{"compound": "Hg2 Pb2 Te5 Zn1", "space_group": "I-4m2, #119", "method": "BLYP", "theoretical band gap [eV]": 0.48}
{"compound": "Ag1 Al1 S1 Te1", "space_group": "P1, #1", "system": "P1 order with 58% unlike pairs", "method": "PBEsol", "volume [Å³/atom]": 24.9}
{"compound": "Ga2 Ge2 N1 Y2", "space_group": "I4/mmm, #139", "system": "at 2.5 GPa", "method": "r2SCAN-L", "density of states within about 0.2 eV of the Fermi level [states/eV per atom]": 0.344}
{"compound": "GaAl6Sb4As3", "space_group": "R3m", "method": "GW (G0W0 from PBE)", "theoretical band gap [eV]": 1.02}
{"compound": "Cd1 Cl6 Cs1 In1", "space_group": "P312, #149", "method": "optPBE-vdW", "remark": "without LO-TO splitting", "highest zone-center phonon frequency [cm-1]": 252}
{"compound": "AlB2 (aluminium diboride)", "space_group": "P6/mmm, #191", "system": "+3% uniaxial strain along [11-20], other dimensions held", "method": "HSE12s", "theoretical band gap [eV]": 0.00}
{"compound": "Mo3S4Se2", "space_group": "Cm", "system": "at 2 GPa", "method": "HSE06+D3", "theoretical smallest direct gap [eV]": 1.744}
{"compound": "F6 Hf1 In1 Na1", "space_group": "P312, #149", "system": "+3% biaxial strain in the (10-10) plane, other dimensions held", "method": "HSE06", "theoretical smallest direct gap [eV]": 5.778, "energy relative to the unstrained cell [meV/atom]": 2.918, "mean in-plane stress, positive in tension [GPa]": 1.102}
{"compound": "Cd4 Mn1 Rh2", "space_group": "P4/mmm, #123", "method": "BEEF-vdW", "density of states within about 0.4 eV of the Fermi level [states/eV per atom]": 0.568, "largest spin moment on one atom [μB]": 3.925}
{"compound": "MgCd2Sc6In3", "space_group": "C2/m", "method": "HSE06", "volume [Å³/atom]": 22.3}
{"compound": "Mn1 Ni5 Pt2", "space_group": "Cmmm, #65", "method": "vdW-DF-C09", "remark": "doubtful: it includes the strain energy of another functional's geometry", "formation energy [eV/atom]": -0.10}
{"compound": "La1 Pd4 Si1", "space_group": "Cmmm, #65", "method": "MACE-MPA-0 (machine-learned potential)", "shear modulus (Hill average) [GPa]": 39.01, "Young's modulus (Hill average) [GPa]": 106.1, "Poisson's ratio (Hill average)": 0.360, "longitudinal speed of sound in a polycrystal [km/s]": 4.431, "transverse speed of sound in a polycrystal [km/s]": 2.075, "elastic Debye temperature [K]": 264.9}
{"compound": "Mo1 O8 V2", "space_group": "P1, #1", "system": "P1 order", "method": "r²SCAN", "hole mass (harmonic mean over directions) [m_e]": 1.962}
{"compound": "Be1 Cu2 Pb1 Se4", "space_group": "Ama2, #40", "system": "+1.5% shear strain between [010] and [001]", "method": "SevenNet-l3i5 (machine-learned potential)", "energy relative to the unstrained cell [meV/atom]": 0.262, "shear stress [GPa]": 0.242}
{"compound": "Cl8 Hg2 K2 Pd1", "space_group": "C2/m, #12", "method": "HSE06", "theoretical smallest direct gap [eV]": 3.403, "hole mass (harmonic mean over directions) [m_e]": 2.009}
{"compound": "B6 Ca1 O12 Pb2", "space_group": "R-3, #148", "system": "-2.25% biaxial strain in the (0001) plane", "method": "HSE06", "theoretical smallest direct gap [eV]": 5.621}
{"compound": "ordered Ba0.5Ca0.5ZnSn", "space_group": "Imm2, #44", "method": "r²SCAN", "volume [Å³/atom]": 28.7}
{"compound": "Fe1 Ni6 W1", "space_group": "P4/mmm, #123", "method": "r²SCAN", "remark": "doubtful: it includes the strain energy of another functional's geometry", "formation energy [eV/atom]": -0.02}
{"compound": "Ag2 Ga1 Zr1", "space_group": "Fm-3m, #225", "method": "HSEsol", "density of states within about 0.2 eV of the Fermi level [states/eV per atom]": 0.272, "mean Fermi velocity [10⁵ m/s]": 8.652}
{"compound": "BaYZn2Ga2", "space_group": "P-3m1", "method": "SevenNet-l3i5 (machine-learned potential)", "lowest optical phonon at the zone centre (negative if imaginary) [cm⁻¹]": 51.66}
{"compound": "Si2H2Cl4", "space_group": "P21/c", "method": "rMS-RPBEl", "remark": "doubtful: it includes the strain energy of another functional's geometry", "formation energy [eV/atom]": -0.69}
{"compound": "ordered Mg0.375Hg0.125Zn0.5Se", "space_group": "P3m1, #156", "system": "-1% biaxial strain in the (0001) plane", "method": "HSE06", "strain normal to the (0001) plane [%]": 0.727}
{"compound": "O7 Y5", "space_group": "C2/m, #12", "method": "MACE-MPA-0 (machine-learned potential)", "volume [Å³/atom]": 14.2}
{"compound": "SnGeSe2", "space_group": "P4/mmm", "method": "SevenNet-l3i5 (machine-learned potential)", "bulk modulus [GPa]": 54}